HfN [Fm-3m, No. 225], Ta impurity, rich limits from the elemental reference phases or the onset of spontaneous vacancy formation, neglecting secondary compound phases by RPBE on r2SCAN geometries (remark: the same calculation in r2SCAN missed its lab check) => Hf-rich equilibrium activation enthalpy of diffusion via V_Hf, with its most stable site as the zero of energy 5.01 eV, equilibrium activation energy for diffusion by the Hf vacancy mechanism, relative to its most stable site (N-rich limit) 4.24 eV